Calculated properties

[r²SCAN on HSE06 geometries] 4H-SiC, vacant C site, 4H polytype, charge -1, spin 1/2, on the quasi-cubic site of C, about Cs symmetry, nucleus: C with 4 Si at 1.88 to 1.89 Å, 4.79 Å from the atom with the most spin, mean of 2 alike (remark: in a test radical the isotropic part was over 25% off the all-electron value): isotropic ¹³C hyperfine coupling constant = 8.22 MHz, dipolar part of the ¹³C hyperfine interaction, (A∥ − A_iso)/2 = 1.24 MHz